amorphous In-Zn oxide (In:Zn = 1:1), O atom (bonded to 3 In and 1 Zn; 3.11 Å from the defect) at an O vacancy holding one H (charge +1; as H on metal; the missing O was bonded to 3 In and 1 Zn; nearest metals Zn at 1.8 Å, In at 2.2 Å, In at 2.3 Å, In at 2.8 Å and In at 2.9 Å)
functional: r2SCAN
remark: not checked against measurements; a learned potential made the glass; without the cell's charged background, about 0.2 eV higher per unit of positive charge; with the core hole its sign may differ
initial-state O 1s binding-energy shift (relative to its element's mean in the defect-free film): 0.37 eV
initial-state O 1s binding-energy shift (relative to the same atom without the defect): 0.04 eV

amorphous In-Ga-Zn oxide (In:Ga:Zn = 3:1:2), O vacancy holding one H (charge 0; as H on metal; the missing O was bonded to 2 In and 1 Ga; nearest metals Ga at 1.8 Å, In at 2.4 Å, In at 2.5 Å, Ga at 3.1 Å and Zn at 3.2 Å)
functional: LAK on r²SCAN geometries
remark: not checked against measurements; a learned potential made the glass; it may ionize in a larger cell; this form is never the stable one in HSE06
standard deviation of the whole ESR pattern from In, Ga and H hyperfine splittings: 746.5 mT
standard deviation of the whole ESR pattern from In, Ga and H hyperfine splittings (without the nucleus that adds most): 16.3 mT
participation ratio of the spin (as a share of a cell of about 170 atoms): 0.028

polar orthorhombic (Pca21) HfO2 with Ho on 6.25% of the cation sites and compensating vacancies on 1.56% of the O sites, stress-free, one quasi-random Hf30Ho2O63 cell, uniform polarization reversal through the tetragonal structure
functional: PBEsol
remark: not checked against measurements; the tetragonal structure is distorted
switching barrier: 62.5 meV per formula unit
energy of the reversed state relative to the start, with the dopants left in place: 15.6 meV per formula unit
spontaneous polarization (half the charge switched along c): 49.7 μC/cm²

van der Waals bilayer of MoSSe in AbA BcB registry with the S sides of its two S-Mo-Se layers facing each other, under +2% biaxial strain, stacking listed bottom to top, anions in uppercase
functional: rev-vdW-DF2 with spin-orbit coupling
remark: not checked against measurements
splitting of the top two valence bands at K: 84 meV
mean electrostatic potential at the upper layer's atoms minus the lower's: -79.5 mV

IrCl(CO)3* → IrCl(CO)2* + CO* on Ir(111) precovered with 7.8 O atoms/nm², 1.03 nm² surface supercell
functional: harmonic transition-state theory on optB88-vdW//rev-vdW-DF2
remark: the same calculation in rev-vdW-DF2 missed its lab check on clean surfaces' barriers; the layer rearranges into a higher form than its reference, and a lower one may exist; may be too fast, as any rise to the separated fragments isn't counted
log10 of the forward rate constant in s⁻¹ (200 °C): 8.6
log10 of the forward rate constant in s⁻¹ (300 °C): 9.3
log10 of the forward rate constant in s⁻¹ (400 °C): 9.8
log10 of the reaction probability per collision from the gas (300 °C, if the layer doesn't block it): 0.0

Ni2Al3 [P-3m1, no. 164], (N_i + Vac_Al) complex, V_Al at Wyckoff 2d
functional: LAK + defect scattering theory
remark: not checked against measurements; only metastable, as the same atoms are lower as a pair
residual resistivity in the dilute limit (averaged over directions): 39.7 μΩ cm per at.%

amorphous In-Ga-Zn-O (In:Ga:Zn = 1:4:1), Ga atom (bonded to 4 O; 3.13 Å from the defect) at an O vacancy holding one H (charge +1; as H on metal; the missing O was bonded to 2 Ga; nearest metals Ga at 1.8 Å, Ga at 2.4 Å, Zn at 2.7 Å, Ga at 2.9 Å and Zn at 3.0 Å)
functional: r2SCAN
remark: such values missed their lab check; a learned potential made the glass
quadrupole coupling C_Q of ⁷¹Ga: -22.8 MHz
field-gradient asymmetry η: 0.21

monoclinic ZrO2 [P21/c, no. 14], point defect O_i, total magnetic moment 1 μB for q = -1 and 0 μB for q = -2
functional: r2SCAN
remark: one charge is never the lowest (negative U); from an extrapolated curve; such values missed their lab check
relaxation energy (charge -1, from the geometry of charge -2): 1.30 eV
Huang Rhys factor (charge -1, from the geometry of charge -2): 40

amorphous Ga-Zn-O with Ga:Zn = 2:1, O atom (bonded to 3 Ga; 3.22 Å from the defect) at an O vacancy (charge 0; the missing O was bonded to 2 Ga and 2 Zn; nearest metals Zn at 1.6 Å, Zn at 1.6 Å, Ga at 1.9 Å, Ga at 2.5 Å and Ga at 3.5 Å)
functional: LAK on r²SCAN geometries
remark: such values missed their lab check; a learned potential made the glass
quadrupole coupling C_Q of ¹⁷O: 4.77 MHz

clean rutile SnO2(110) surface, etch step *OH + *OH → *O + H2O(g) (H2O forming from OH and a neighbouring OH; once the site has reacted with 2 HBr), 1.29 nm² supercell
functional: HSE06-D3(BJ)//r²SCAN+rVV10
remark: not checked against measurements; sensitive to the slab's thickness; the initial surface may have a lower form
activation barrier: 2.35 eV
reverse barrier (from the adsorbed products): 0.66 eV

FeAl [Pm-3m, no. 221], under uniaxial tension along [100], all other stress components relaxed
functional: r2SCAN
remark: a lower, probably false magnetic state was set aside; run without spin, though a magnetic state lies lower at the highest stress
volume change (at 1% tensile strain): 0.3 %
volume change (at 2.5% tensile strain): 0.9 %
volume change (at 5% tensile strain): 1.7 %

α-MoTe2, point defect Zn_Mo, best-case growth conditions for incorporation, μ_Zn = -1.07 eV and μ_Mo = -0.92 eV with the elemental standard states as zero
functional: r²SCAN+rVV10 with HSE06 band edges
remark: not checked against measurements
formation energy with Fermi level at valence band top (charge +2): 2.73 eV
formation energy with Fermi level at valence band top (charge +1): 2.83 eV
formation energy with Fermi level at valence band top (charge -1): 3.83 eV
formation energy with Fermi level at valence band top (charge -2): 4.73 eV

CH3OH(a) → CH3O(a) + H(a) on Ru(10-15) precovered with 1.2 2,4-dimethylpentadienyl/nm², 1.69 nm² cell, dmpd: 2,4-dimethylpentadienyl
functional: r²SCAN+rVV10//rev-vdW-DF2
remark: the same calculation in rev-vdW-DF2 missed its lab check on clean surfaces' barriers; the clean surface's cell may differ in width
energy of the transition state less that on the clean surface, both relative to the gas: 0.10 eV

Nb2N [P-31m, no. 162], Sb diffusing by the vacancy mechanism, substituting for Nb, as a complex with a vacant Nb site
functional: optB86b-vdW on r²SCAN geometries
remark: not checked against measurements; the host rearranges differently round the pair and the lone vacancy
solute-vacancy binding energy (positive if they attract): 1.44 eV

gas-phase protonolysis Sn(N(CH3)2)4 + CH3OH → Sn(N(CH3)2)3(CH3O) + HN(CH3)2
functional: transition-state theory with Eckart tunneling on r²SCAN-D4//ωB97X-D3(BJ)
remark: the same calculation in ωB97M-V missed its lab check on rates; overstated, as the saddle lies below the reactants
log10 of the rate constant in cm³ molecule⁻¹ s⁻¹ (100 °C, high-pressure limit): -12.1
log10 of the rate constant in cm³ molecule⁻¹ s⁻¹ (200 °C, high-pressure limit): -12.5
log10 of the rate constant in cm³ molecule⁻¹ s⁻¹ (300 °C, high-pressure limit): -12.7
log10 of the rate constant in cm³ molecule⁻¹ s⁻¹ (400 °C, high-pressure limit): -12.9

bixbyite In2O3, (Zn_In + Zn_In) complex, charge -1, spin 1/2, on the In site with 6 O at a mean 2.18 Å and the In site with 6 O at a mean 2.19 Å, about C1 symmetry, nucleus: In with 6 O at 2.14 to 2.21 Å, 3.97 Å from the atom with the most spin
functional: HSE06
remark: this charge is never the stable one
quadrupole coupling eQVzz/h of ¹¹⁵In: 167 MHz
field-gradient asymmetry η: 0.35
net spin on the atom (in its Voronoi cell): 0.000 electrons
net s spin on the atom (in its PAW sphere): -0.002 electrons
net d spin on the atom (in its PAW sphere): 0.001 electrons

interstitial O near the interface of SiO2 on Si0.75Ge0.25(001) strained to Si, 0.1 Å into the Si0.75Ge0.25 from interface 1, bonded to 2 Si at charge 0, bonded to 2 Si at charge -2, Fermi level at the VBM of Si0.75Ge0.25, against O2 molecules
functional: HSE06
remark: one site in one model; its rebonding leaves an atom further out short of a bond; not checked against measurements
formation energy (charge -1): -0.42 eV
formation energy (charge -2): 0.35 eV

AlN [P63mc, no. 186], (10-11)-oriented surface, wurtzite phase, slab thickness 18.9 Å, relaxed (1×1), cut between atomic layers spaced 0.39 Å, both faces ending in Al, for the Al atom lying 1.85 Å deeper than the outermost atom of one face
functional: r2SCAN
remark: may depend on the slab's thickness
outward displacement from the bulk site: 0.17 Å
lateral displacement from the bulk site: 0.02 Å
Bader charge: 2.42 e
shortest Al-N distance: 1.904 Å
atomic magnetic moment: 0.00 μB

InGaZnO4:Sc (R3m, 11.1% substitution on the Zn site, [Sc] = 1.4×10²¹ cm⁻³), Ga/Zn layer-ordered crystal, periodic neutral dopants, pristine r2SCAN cell, no SOC
functional: r2SCAN
remark: not checked against measurements
Fermi level above the conduction band edge: 1.306 eV

diamond (C), (Al_C + Be_C) complex, charge +1, spin 1, about C3v symmetry, nucleus: C with 4 C at 1.53 to 1.54 Å, 2.42 Å from the atom with the most spin, mean of 6 alike
functional: r²SCAN on HSE06 geometries
remark: in a test radical the isotropic part was over 25% off the all-electron value
isotropic ¹³C hyperfine coupling a: 7.55 MHz
axial ¹³C hyperfine coupling b (A∥ = a + 2b): 2.33 MHz

the gas-phase insertion SiH3N(CH3)2 + SiHCl → CH3N(CH3)SiH2SiH2Cl
functional: PBE0-D3(BJ)//ωB97X-D3(BJ)
reaction enthalpy at 298 K: -202.6 kJ/mol

reaction CoCp(CO)2* → Co(cyclo[CCHCHCHCH])(CO)2* + H* on Co/Si-terminated CoSi(100) precovered with 20.5 Co per nm², 1.56 nm² surface supercell
functional: optB88-vdW//rev-vdW-DF2
remark: the same calculation in rev-vdW-DF2 missed its lab check on clean surfaces' barriers
energy of the transition state relative to the gas-phase reactant: -2.46 eV

nonpolar orthorhombic Pbcn polymorph of HfO2 at cation fractions of 6.25% Al and 6.25% Nb, lattice-matched to the polar phase's (001) plane under -2% biaxial strain, own minimum-energy orientation, cation disorder from a single Hf28Al2Nb2O64 SQS
functional: PBEsol
remark: not checked against measurements
calculated band gap (counting any defect levels): 3.54 eV

hydroxylated α-Al2O3(1-102), with 4.1 terminal OH and 4.1 bridging OH per nm², reaction O-H* + TiCl4 → O-TiCl3* + HCl (first ligand exchange), 1.22 nm² cell
functional: HSE06-D3(BJ)//r²SCAN+rVV10
calculated gap of the thin slab with its surface states (before the step): 6.15 eV
highest occupied level of the slab (before the step, relative to vacuum): -7.38 eV
lowest unoccupied level of the slab (before the step, relative to vacuum): -1.23 eV

InGaZnO4 quenched into the amorphous state at 270 K ps⁻¹, Ga atom (bonded to 4 O; 3.55 Å from the defect) at an O vacancy with one H 2.1 Å away (charge -1; as H on metal; the missing O was bonded to 1 Ga and 3 Zn; the metals nearest to the vacant site are Ga at 1.7 Å, Zn at 1.8 Å, Zn at 2.0 Å, Zn at 2.6 Å and Zn at 2.7 Å)
functional: r2SCAN
remark: such values missed their lab check; a learned potential made the glass; it may ionize in a larger cell; metals trap two of the electrons, and in HSE06 such forms are almost never as stable as charge +1; includes a lasting rearrangement of the glass; the sign means little, as η is near 1
quadrupole coupling C_Q of ⁷¹Ga: -12.8 MHz
field-gradient asymmetry η: 0.98

hydroxylated m-HfO2(-111) (2.3 terminal OH and 2.3 μ-OH per nm²), band of the rock of CH2 bonded to Al and C (mixed with the Al-C stretch of CH2 bonded to Al and C; the lower in wavenumber of 2 such; one mode per cell) at the reacting site after the step O-H* + AlEt3 → O-AlEt2* + C2H6, 1.3 nm² supercell
functional: rev-vdW-DF2
remark: not checked against measurements; the product may have lower forms
infrared intensity (per cell, field normal to the surface): 0.6 km/mol

polar orthorhombic (Pca21) ZrO2 with N on 1.56% of the anion sites and H on 1.56% of the anion sites, stress-free, Zr32O62NH cell
functional: r²SCAN+rVV10
mean Born effective charge of Zr: 5.36 e
mean Born effective charge of O: -2.70 e
mean Born effective charge of N: -3.36 e
mean Born effective charge of H: -0.98 e

the reaction MoOBr* → MoBr* + O* on Si-terminated Mo3Si(110) precovered with 17.7 Si per nm², 1.35 nm² cell
functional: rev-vdW-DF2
remark: this method missed its lab check on clean surfaces' barriers; the saddle has no imaginary mode on a rigid slab; the search may have missed a lower arrangement of the layer
energy of the transition state less that on the clean surface, both relative to the gas: -0.36 eV

adsorbate-free Cu (110) facet, C atom (in C6H5CoO; bonded to H, 2 C and Co, and to Cu of the surface; one of 2 alike) of the adsorbed product of the step CoCp(CO)2 → Co(C5H5)(CO)* + CO*, adsorption density 0.93 nm⁻²
functional: RPBE ΔSCF on r²SCAN+rVV10 geometries
remark: not checked against measurements; the product may have lower forms
core-level C 1s binding-energy shift (relative to C bonded to H, 2 C and Co in gaseous CoCp(CO)2, after adding the adsorbate-free surface's work function): -1.89 eV

the reaction RhCl(CO)2* → Rh(CO)2* + Cl* on Al/Rh-terminated RhAl(110) precovered with 5.9 Cl per nm², 1.01 nm² cell
functional: RPBE//rev-vdW-DF2
remark: the saddle has no imaginary mode on a rigid slab
energy of the transition state relative to the gas-phase reactant: -0.21 eV

the aqueous cleavage of the Si-H bond of SiH(CH3)2-H (a cluster model of hydrogen-rich SiC or SiCO) by HF2⁻, 3 further explicit waters, etchant at 1 mol/L, direct path with no adduct
functional: LC-ωPBE-D3(BJ)/SMD//B3LYP-D4
remark: this method missed its lab check; the change with temperature is unreliable
log10 of the Eyring rate per bond in s⁻¹ (80 °C, 1 mol/L of etchant): -1.1

W_Al at the Σ5 (210)[001] STGB of CsCl-type RuAl, site of lowest segregation energy, one solute atom per 1.19 nm²
functional: r2SCAN
shortest W-Ru distance from the solute: 2.56 Å
shortest W-Al distance from the solute: 2.86 Å
Bader charge of the W solute: 0.85 e
Voronoi volume of the W solute: 14.4 Å³